{"compound": "isolated slab with 7 metal-atom layers built from bulk non-polar Pbcn ZrO2 in the (101) orientation", "system": "clean slab, indexed to a 5.0 × 5.6 × 5.2 Å bulk cell", "method": "r2SCAN+rVV10", "remark": "not checked against measurements; the Pbcn crystal isn't quite a minimum", "magnitude of the in-plane cation–anion polar displacement at the film center [Å]": 0.135, "abs. OOP polar displacement, cations vs. anions, film center [Å]": 0.008}
{"compound": "freestanding (100)-oriented rutile TiO2 (P42/mnm) film 6 cation layers thick", "system": "2×2 slab model with a 54 Å² cross section, 5 H2O added to each of its two faces", "method": "r2SCAN+rVV10", "remark": "not checked against measurements", "magnitude of the in-plane cation–anion polar displacement at the film center [Å]": 0.072, "abs. OOP polar displacement, cations vs. anions, film center [Å]": 0.000}
{"compound": "t-HfO2 (001) slab in vacuum (P42/nmc, 6 cation layers)", "system": "orientation given for a 3.6 × 3.6 × 5.2 Å bulk cell, each surface carrying 2 adsorbed HF per 25 Å²", "method": "r2SCAN+rVV10", "remark": "not checked against measurements; it may have no barrier to the lower form; only metastable", "magnitude of the in-plane cation–anion polar displacement at the film center [Å]": 0.020, "abs. OOP polar displacement, cations vs. anions, film center [Å]": 0.001}
{"compound": "a free-standing (100) film of 5 cation layers cut from tetragonal (P42/nmc) Hf0.5Zr0.5O2", "system": "indexed on a 3.6 × 3.6 × 5.2 Å cell, Hf and Zr in alternate planes, bare", "method": "r2SCAN+rVV10", "remark": "not checked against measurements", "magnitude of the in-plane cation–anion polar displacement at the film center [Å]": 0.173, "abs. OOP polar displacement, cations vs. anions, film center [Å]": 0.000}